crystal & symmetry & system & functional & result \\
\hline
Ta₄NbRh₅ & P4/mmm, no. 123 & - & r2SCAN & tantalum 5d occupation number per atom 3.9; EF-referenced center of mass of the occupied Ta 5d partial DOS -2.68 eV; niobium 4d occupation number per atom 4.2; EF-referenced center of mass of the occupied Nb 4d partial DOS -2.42 eV; rhodium 4d occupation number per atom 8.2; EF-referenced center of mass of the occupied Rh 4d partial DOS -3.13 eV \\
RbCdZrF7 & Cmcm & - & r2SCAN & mean Rb Bader volume 26.8 Å³; mean Cd Bader volume 13.6 Å³; mean Zr Bader volume 9.5 Å³; mean F Bader volume 15.4 Å³ \\
MoB₂O₆ & Ibam, no. 72 & - & r2SCAN & Pugh's ratio B/G 1.93; longitudinal elastic wave velocity (vl) 5.48 km s⁻¹; transverse sound velocity 3.03 km s⁻¹; Debye-averaged speed of sound 3.38 km s⁻¹; ΘD 451 K; minimum lattice thermal conductivity 1.3 W/m·K \\
C₁₆H₃₀CrO₄P₂ & P1̄, no. 2 & - & HSE06 & theoretical electronic band gap 4.37 eV \\
La2Pd4SbAs3 & P-4m2 & 121Sb Mössbauer spectrum & r2SCAN & δ(Sb) relative to InSb -0.19 mm/s; Sb Mössbauer quadrupole coupling constant e²qQ 8.32 mm/s; main component Vzz of the EFG tensor at Sb -19.0 ×10²¹ V/m²; ηQ(Sb) 0.00 \\
ScNiRuIn & F4̄3m, no. 216 & - & HSE06 & theoretical electronic band gap 0.00 eV \\
Fr₂SbBr₆ & Fm3̄m, no. 225 & - & r²SCAN+rVV10 & Sb–Br nearest-neighbor distance 2.70 angstrom; Fr–Br nearest-neighbor distance 3.85 angstrom \\
IrCuCdH₆ & C2, no. 5 & - & r2SCAN & volume per atom 10.1 Å³ per atom \\
Y3Ir7Ga2 & R-3m & - & r2SCAN & hyperbolic spectral bandwidth Δ(ħω) 0.00 eV; mean ε2 over 800–2500 nm (interband only, no Drude term) 53 \\
CaNb₂O₃(PO₄)₂ & C2/c, no. 15 & - & r2SCAN & elastic constant C11 265 GPa; elastic constant C12 55.0 GPa; elastic constant C13 65.3 GPa; elastic constant C22 140 GPa; elastic constant C23 44.8 GPa; elastic constant C33 162 GPa \\
Y3IrAl3Ge2 & P-62m & - & r2SCAN & σ_abs/V for a small spherical nanoparticle in water at λ = 400–700 nm 9.3 μm²/μm³; σ_abs/V for a small spherical nanoparticle in water at λ = 700–1350 nm 2.8 μm²/μm³ \\
CsIrV₂O₈ & P3̄, no. 147 & - & HSE06 & theoretical Eg (direct) 0.87 eV \\